r2SCAN+D4 predicts that CuNCO (space group Cmcm) has a harmonic average of the effective mass of holes over crystal directions of 1.129 mₑ.
GLLB-SC gives BeZnTe2 (space group Cm) a harmonic average of the effective mass of holes over crystal directions of 0.300 mₑ.
r2SCAN+rVV10 predicts that CdZnGeO4 (space group Pmc21) (remark: doubtful) has a harmonic average of the effective mass of holes over crystal directions of 2.456 mₑ.
LAK predicts that KHCl2 (space group I4/mcm) (remark: doubtful) has a harmonic average of the effective mass of holes over crystal directions of 1.353 mₑ.
r2SCAN meta-GGA predicts that KScS2 (space group P-3m1) has a harmonic average of the effective mass of holes over crystal directions of 0.521 mₑ.
r2SCAN meta-GGA gives Pb3Zn2S5 (space group R-3m) a harmonic average of the effective mass of holes over crystal directions of 0.277 mₑ.
AK13 predicts that CuSbS4 (space group C2/c) (remark: doubtful) has a harmonic average of the effective mass of holes over crystal directions of 2.606 mₑ.
r2SCAN+rVV10 predicts that Fr2LiTl3Cl6 (space group Amm2) has a harmonic average of the effective mass of holes over crystal directions of 0.815 mₑ.